crystal & case & theory & remark & result \\
\hline
reaction Rh(C2H4)2(Cp)* → Rh(cyclo[CCHCHCHCH])(C2H4)2* + H* on Rh(100) & - & RPBE//rev-vdW-DF2 & an adsorbate's ring lies on the surface, and has nearly left its metal; the barrier may be far too high, as the path may not begin at the reactant's lowest pose & activation barrier relative to the adsorbed reactant 0.64 eV \\
reaction Ru(C6H6)(chd)* → Ru(cyclo[CCHCHCHCHCH])(chd)* + H* on Al-terminated RuAl(100) precovered with 16.1 H per nm² & 1.61 nm² cell, chd: 1,3-cyclohexadiene & rev-vdW-DF2 & this method missed its lab check on clean surfaces' barriers; the barrier may be too high, as the path starts above the reactants' lowest state & activation barrier relative to the adsorbed reactant 1.50 eV \\
step Ru(acac)3* → Ru(acac)2* + acac* on the (10-15) face of ruthenium precovered by 5.9 NH adsorbates per nm² & 1.69 nm² cell, acac: acetylacetonate & r²SCAN+rVV10//rev-vdW-DF2 & the same calculation in rev-vdW-DF2 missed its lab check on clean surfaces' barriers; the layer rearranges into a higher form than its reference, and a lower one may exist; the search may have missed a lower arrangement of the layer & activation barrier relative to the adsorbed reactant 0.36 eV; TS energy vs. gas-phase reactant -2.76 eV \\
the reaction CH3CH2CH2* → CH3CH2CH* + H* on Ir(100) & - & r²SCAN+rVV10//rev-vdW-DF2 & the same calculation in rev-vdW-DF2 missed its lab check & activation barrier relative to the adsorbed reactant 0.04 eV \\
the reaction Mo(CH2CHCH2)Cp(CO)2* → Mo(CH2CHCH2)(CO)2* + (Cp)* on Mo(110) precovered with 4.6 O per nm² & 1.75 nm² cell & r²SCAN+rVV10//rev-vdW-DF2 & the same calculation in rev-vdW-DF2 missed its lab check on clean surfaces' barriers; the barrier may be too high, as the path starts above the reactants' lowest state; DFT didn't follow the whole path & activation barrier relative to the adsorbed reactant 2.40 eV \\
Al(CH$_3$)$_2$Cl* → Al(CH$_3$)Cl* + CH$_3$* on the (110) face of NiAl, Al/Ni-terminated, with 2.4 acac nm⁻² preadsorbed & 1.64 nm² cell, acac: acetylacetonate & RPBE//rev-vdW-DF2 & the saddle has no imaginary mode on a rigid slab; the reactant is unbound in this method, so this means little & activation barrier relative to the adsorbed reactant 0.69 eV \\